Simulation summary

Q: What does LAK give for FeSi (P6_3/mmc, #194)?
A: The density of states N(E) averaged over approximately EF ± 0.2 eV is 0.603 states/eV per atom, the average vF is 4.357 10⁵ m/s, the spin polarization near EF is -40.17 % and the maximum spin magnetic moment on a single atom is 2.408 μB.